[DFT (r2SCAN)] Sr2RhPtGa4 [Amm2]: interband ε2 (0.5 eV) = 53, interband ε2 (0.75 eV) = 37, interband ε2 (1 eV) = 31, interband ε2 (1.25 eV) = 26, interband ε2 (1.5 eV) = 20, interband ε2 (2 eV) = 11
[DFT (r2SCAN)] Sr2Pd3Al9 [C2/c, No. 15]: formation energy = -0.60 eV per atom
[DFT (r2SCAN)] Sr5Ga2Ge [I4/mcm, No. 140]: formation energy = -0.46 eV per atom
[DFT (r2SCAN)] AgZn2Al [Pmmm, No. 47]: volume = 15.4 Å³ per atom
[DFT (r2SCAN)] MnFe3Pd12 [P4/mmm, No. 123]: states at the Fermi level per eV per atom of its element (Mn 3d) = 0.11, states at the Fermi level per eV per atom of its element (Fe 3d) = 0.31, states at the Fermi level per eV per atom of its element (Pd 4d) = 0.56
[DFT (r2SCAN)] PdSe [R3m, No. 160]: electrons per atom (filled shells, Pd 4d) = 9.0, band centre from the Fermi level (filled shells, Pd 4d) = -3.34 eV, electrons per atom (filled shells, Se 4p) = 4.3, band centre from the Fermi level (filled shells, Se 4p) = -4.12 eV
[DFT (r2SCAN)] Zr3Co2Al5 [P4/mbm, No. 127]: volume = 16.1 Å³ per atom
[r2SCAN shifted to the HSE06 gap+SOC] AuScAs2O7 [C2]: refractive index at 589 nm (at 28° from a) = 1.93, refractive index at 589 nm (along b) = 1.97, refractive index at 589 nm (at 39° from c) = 2.01
[r2SCAN+U] CeAsO3 [P2_1/c, No. 14]: electron density of states mass = 16 m_e, effective density of conduction states at 300 K = 1.6e+21 per cm³, distance to the next conduction band of its spin = 0.00 eV, distance to the conduction bottom of the other spin = 0.49 eV, hole density of states mass = 15 m_e, effective density of valence states at 300 K = 1.5e+21 per cm³
[DFT (r2SCAN)] FePd6Ag [P4/mmm, No. 123]: electrons per atom (filled shells, Fe 3d) = 6.3, band centre from the Fermi level (filled shells, Fe 3d) = -3.99 eV, electrons per atom (filled shells, Pd 4d) = 9.3, band centre from the Fermi level (filled shells, Pd 4d) = -2.63 eV, electrons per atom (filled shells, Ag 4d) = 9.8, band centre from the Fermi level (filled shells, Ag 4d) = -4.35 eV
[DFT (r2SCAN)] VCrMnGe [F-43m, No. 216]: formation energy = -0.15 eV per atom
[r2SCAN+U] CoAmO3 [C2/m, No. 12]: density = 10.32 g/cm³, formation energy with spin-orbit coupling = -2.183 eV/atom
[DFT (r2SCAN)] Y2NiSb2 [P6_3/mmc, No. 194]: interband ε2 (3 eV) = 10, interband ε2 (5 eV) = 9.6
[DFT (r2SCAN)] InSbO4 [P2_1/c, No. 14]: distance to the next valence band = 0.27 eV
[r2SCAN+U] FeTiV4O12 [C2, No. 5]: electrons per atom (filled shells, Fe 3d) = 6.1, band centre from the valence band top (filled shells, Fe 3d) = -3.38 eV, electrons per atom (filled shells, Ti 3d) = 1.8, band centre from the valence band top (filled shells, Ti 3d) = -5.04 eV, electrons per atom (filled shells, V 3d) = 2.9, band centre from the valence band top (filled shells, V 3d) = -4.47 eV
[DFT (r2SCAN)] MgPd4Pt [Cmmm, No. 65]: interband ε2 (3 eV) = 11, interband ε2 (5 eV) = 4.9
[r2SCAN+SOC] NaBePO4 [I-4, No. 82]: r2SCAN gap with the coupling = 6.62 eV
[DFT (r2SCAN)] Ba3IrIn3 [C2/m, No. 12]: resistivity times mean free path along worst axis = 83.0 ×10⁻¹⁶ Ω m²
[DFT (r2SCAN)] Y2Ir2In [Immm, No. 71]: plasma frequency = 3.75 eV, rms Fermi velocity = 4.19 ×10⁵ m/s, resistivity times mean free path = 15.8 ×10⁻¹⁶ Ω m², lowest plasma frequency = 2.96 eV, highest plasma frequency = 4.59 eV, resistivity times mean free path along best axis = 11.2 ×10⁻¹⁶ Ω m²
[r2SCAN+U] CoFeGe2O6 [C2/c, No. 15]: nearest neighbours (Ge–O) = 1.72 Å, nearest neighbours (Co–O) = 2.03 Å, nearest neighbours (Fe–O) = 2.09 Å
[DFT (r2SCAN)] LiSi2N3 [Cmc2_1, No. 36]: bulk over shear modulus = 1.28, longitudinal sound speed = 10.7 km/s, transverse sound speed = 6.63 km/s, mean sound speed = 7.31 km/s, Debye temperature = 1021 K, minimum lattice thermal conductivity = 2.9 W/(m K)
[r2SCAN+rVV10] Y6IrTe2 [P-62m, No. 189]: magnetisation = 0.034 T, spin polarisation at Fermi level = 12 %
[r2SCAN+rVV10] La6Ge2SbSe3 [C2/m, No. 12]: electrons per atom (filled shells, La 5d) = 2.0, electrons per atom (filled shells, La 4f) = 0.2, band centre from the Fermi level (filled shells, La 4f) = -1.85 eV, electrons per atom (filled shells, Ge 4s) = 1.4, band centre from the Fermi level (filled shells, Ge 4s) = -7.47 eV, electrons per atom (filled shells, Ge 4p) = 3.0
[DFT (r2SCAN)] TiNiZn3 [Pm-3m, No. 221]: plasma frequency = 2.84 eV, rms Fermi velocity = 3.27 ×10⁵ m/s, resistivity times mean free path = 21.0 ×10⁻¹⁶ Ω m²